Measurements on PbI2 (P-3m1) find a density of 6.2 g/cm³ (300 K) and a cohesive energy of 1.97 eV per atom. With r2SCAN+rVV10, we obtain for 6R-PbI2 (R-3m) a mass density of 5.99 g/cm³ and an E_coh of 2.73 eV/atom.
Calculations on triclinic TlSbSe2 (No. 2) with DFT (r2SCAN) yield a mass density of 6.74 g/cm³ and an E_coh of 2.81 eV/atom.